Calculated properties

Compound	Space group	System	Method	Remark	Result
Ru	P63/mmc	interstitial-substitutional C-Cl pair, with Cl replacing Ru and displaced from the ideal lattice site,, supercell: 96 sites, separation: 2.46 Å, shared host neighbors: none, Ru neighbors: 5 for C, 3 for Cl	DFT-r2SCAN	not checked against measurements; may include binding to the vacancy beside Cl; the interaction reaches far, so further shells and periodic images may matter	E_b (positive if bound) 0.575 eV
Cu	Fm-3m	V-O pair (V on Cu's site and interstitial O), 108-site supercell, 3.01 Å apart, sharing 3 host neighbours, O beside 6 Cu	PBEsol on rescaled r2SCAN geometries	not checked against measurements	E_b (positive if bound) -0.083 eV
RuAl	Pm-3m	F-O pair (F off-centre on a vacant Ru site and interstitial O), CsCl type structure, 108-site supercell, 2.50 Å apart, sharing no host neighbours, F beside 2 Al and 1 Ru, O beside 2 Al and 1 Ru	RPBE on rescaled r2SCAN geometries	not checked against measurements; may include binding to the vacancy beside F	E_b (positive if bound) 1.192 eV
Rh	Fm-3m	C_i-H_i defect pair, 108 atoms in the defect-free supercell	PBEsol on rescaled r2SCAN geometries	not checked against measurements	binding energy of the lowest-energy configuration found (positive = attractive) -0.015 eV